InAgZr2 (Cmmm) | SG4 | density of states within about 0.4 eV of the Fermi level 0.779 states/eV per atom